With DFT-HSE06, we obtain for cubic Mn2CoGe (F-43m, #216) ((001) plane strained biaxially by -1%) (remark: doubtful: the run may have ended in a false, metastable or unconverged electronic or spin state) a density of states within about 0.2 eV of the Fermi energy of 0.160 states/eV per atom, a DOS spin polarization near E_F of 69.42 %, a maximum atom-resolved spin moment of 3.981 Bohr magnetons, an energy relative to the unstrained structure of 0.719 meV per atom and an average in-plane stress (σ_xx + σ_yy)/2 (tensile > 0) of -0.734 GPa. Calculations on cubic MgSr2Zn (Fm-3m, #225) (lattice parameters set to MgLa2Zn values) with WC yield a density of states within about 0.2 eV of the Fermi energy of 0.574 states/eV per atom and an average Fermi velocity of 4.976 10⁵ m/s. With DFT-PBEsol, we obtain for orthorhombic SrCaGa2 (Amm2, #38) a density of states within about 0.2 eV of the Fermi energy of 0.540 states/eV per atom, an average Fermi velocity of 4.623 10⁵ m/s, a polycrystalline shear modulus in the Voigt-Reuss-Hill approximation of 21.90 GPa, a Young's modulus (Voigt–Reuss–Hill average) of 54.01 GPa, an orientationally averaged unscreened plasma frequency of 3.792 eV and a (ρλ)_avg over directions of 19.70 10⁻¹⁶ Ω m². Calculations on ScHfMo4 (F-43m) (at 2.5 GPa) with r2SCAN+SOC yield a density of states within about 0.2 eV of the Fermi energy of 0.704 states/eV per atom.